r2SCAN predicts that the (1 1 0) surface of BaCaZnAs2 (Cmc21, orthorhombic) (film thickness 16.7 Å) has an electron affinity χ of 1.81 eV.
LDA gives the (0 1 0) surface of HfTiSi2O8 (Immm, orthorhombic) (film thickness 9.4 Å) an electron affinity χ of 6.85 eV.
HSE06 gives the (11-20) surface of HgZn3Se4 (P3m1) (10.1 Å film) an electron affinity χ of 3.94 eV.
r2SCAN gives the (11-20) surface of Cd2Zn3S2Se3 (R3m, rhombohedral) (film thickness 8.0 Å) an electron affinity χ of 3.87 eV.
r2SCAN gives the (11-20) surface of BiGaTeO6 (P312, trigonal) (film thickness 5.2 Å) an electron affinity χ of 4.81 eV.
PBEsol gives the (1 0 0) surface of CsGdTe4 (P4/nbm, tetragonal) (film thickness 6.8 Å) an electron affinity χ of 3.92 eV.
PBEsol gives the (0 1 0) surface of MgBi2O4 (C2/m, monoclinic) (film thickness 5.0 Å) an electron affinity χ of 3.47 eV.
HSE06+D3(BJ) predicts that an isolated sheet of ZrMo2Se4Te2 (Cm, monoclinic) (layer number N = 1) (remark: doubtful) has an electron affinity χ of 4.86 eV.